Computed values

cubic perovskite TlNiF3
functional: PBEsol+U
conduction-band effective mass: 0.93 m_0